First-principles data

Within r2SCAN on HSE06 geometries, the $\mathrm{Si_{C}}$–$\mathrm{O_{i}}$ center in 4H-silicon carbide (space group P6$_{3}$mc) (4H polytype, charge -1, spin 1/2, on the hexagonal site of C, about Cs symmetry, nucleus: C with 4 Si at 1.88 to 1.89 Å, 3.22 Å from the atom with the most spin) (remark: this charge is never the stable one; in a test radical the isotropic part was over 25% off the all-electron value) is found to have a ¹³C isotropic hyperfine parameter a$_{iso}$ of 34.6 MHz and a ¹³C anisotropic hyperfine parameter b (A∥ = a + 2b) of 4.34 MHz.